Within PET-OMat-S (machine-learned potential), tetragonal ordered GaSb₀.₂₅As₀.₇₅ (I4̄2m) is found to have a V/N of 25.3 Å^3/atom. trigonal Ti₂WCu₃ (P3m1) (at 15 GPa) was studied in SevenNet-0 (machine-learned potential), where its V/N equals 13.2 Å^3/atom. Within PET-MAD-S 1.6 (machine-learned potential), trigonal CdGeNAs (P3m1) is found to have a V/N of 19.5 Å^3/atom. Within rev-vdW-DF2, hexagonal NbNI (P6̄m2) is found to have a V/N of 19.7 Å^3/atom.